Crystal  Symmetry  Case  Method  Remark  Result
monoclinic Ga2O3  -  oxygen-site phosphorus, charge state -1, at the O site coordinated by 3 Ga at 1.84–1.94 Å  DFT (r2SCAN)  -  net atomic charge from Bader analysis for one Ga atom 3.2 Å from the center of the defect 1.99 e; net atomic charge from Bader analysis for one O atom 3.3 Å from the center of the defect -1.30 e; net atomic charge from Bader analysis for one O atom 3.4 Å from the center of the defect -1.31 e
ZnGaInO4  P2/m  complex of a vacant oxygen site and gallium-site silicon, Ga and Zn ordered in rows, charge +1, on the O site with 2 Ga at 1.88 to 2.15 Å and 2 Zn at 1.97 Å, atom: Ga with 4 O at 1.93 to 2.49 Å, 1.6 Å from the defect  DFT (r2SCAN)  the vacancy's electrons may be shared out unevenly  ground-state Bader charge of Ga 1.26 e; defect-induced change in the Bader charge on gallium -0.67 e
wurtzite GaN  P63mc  interstitial N, charge +3  DFT (r2SCAN)  -  net atomic charge from Bader analysis for one Ga atom 3.2 Å from the center of the defect 1.61 e; net atomic charge from Bader analysis for one Ga atom 3.3 Å from the center of the defect 1.64 e; average net Bader charge of 3 nitrogen atoms at a distance of 3.3 Å from the defect centre -1.60 e
individual Ga atom on substrate-free graphene with an isolated C monovacancy  -  adsorbed state, relaxed  r²SCAN+rVV10  -  QB(Ga) 1.19 e; Hirshfeld atomic spin moment, Ga 0.00 Bohr magnetons; net magnetic moment (spin) 0 Bohr magnetons; d_min(Ga–C) 1.83 Å
zinc-blende GaAs  F-43m  interstitial H next to interstitial H, charge 0, atom: Ga with 4 As at 2.44 to 2.49 Å, 2.3 Å from the defect  DFT (r2SCAN)  -  ground-state Bader charge of Ga 0.68 e; defect-induced change in the Bader charge on gallium 0.01 e
amorphous AlN with one added Ga atom  -  charge state 0, averaged over the lowest-energy site in each cell  DFT (r2SCAN)  a learned potential made the glass; charge or spin leaves the guest in some cells  QB(Ga) 0.08 e; net magnetic moment (spin) 1 Bohr magnetons
single Ga atom on freestanding monolayer 1H-WS2 with a V_W defect  -  adsorbed state, relaxed  r²SCAN+rVV10  -  QB(Ga) 1.33 e; Hirshfeld atomic spin moment, Ga 0.09 Bohr magnetons; net magnetic moment (spin) 3 Bohr magnetons; d_min(Ga–S) 2.45 Å; d_min(Ga–W) 3.25 Å
CuAu-I ordered InGaAs2  P-4m2  Cu on Ga's site, In and Ga in alternate (001) planes (the real alloy is mostly random), charge -2, atom: Ga with 4 As at 2.43 to 2.50 Å, 4.1 Å from the defect  DFT (r2SCAN)  -  ground-state Bader charge of Ga 0.66 e; defect-induced change in the Bader charge on gallium -0.02 e
(101)-oriented α-cristobalite SiO2 with a single-silanol surface concentration of 4.9 × 10¹⁴ cm⁻²  -  Ga atom (bonded to 3 C, and to O of the surface) of intact adsorbed GaEt3, coverage = 0.61/nm2  r²SCAN on r²SCAN+rVV10 geometries  -  ground-state Bader charge of Ga 1.29 e; q_Bader(Ga) with the core hole (hole charge included) 1.54 e; screening electrons gained by the adsorbate with the core hole (Bader count, which overstates charge transfer) 0.10
lone gallium atom on a free-standing one-layer 1T-HfS2 membrane with one missing S atom in the top face  -  adsorbed from below  r²SCAN+rVV10  -  QB(Ga) 0.68 e; Hirshfeld atomic spin moment, Ga 0.00 Bohr magnetons; net magnetic moment (spin) 1 Bohr magnetons; d_min(Ga–S) 2.68 Å
Ge  Fd-3m  Ga_Ge at the (111) extrinsic stacking fault, net charge 0, dopant plus its carrier, as at high doping levels  r²SCAN (VASP)  -  net atomic charge of Ga from Bader analysis, site nearest the fault plane 0.3 e; minimum Ga–Ge separation for the site nearest the fault plane 2.422 Å; off-site shift Δr(Ga) at the site closest to the fault 0.00 Å; net atomic charge of Ga from Bader analysis, far from the fault 0.3 e; shortest nearest-neighbour distance d(Ga–Ge) at a site remote from the fault 2.430 Å; off-center displacement of Ga far from the fault 0.00 Å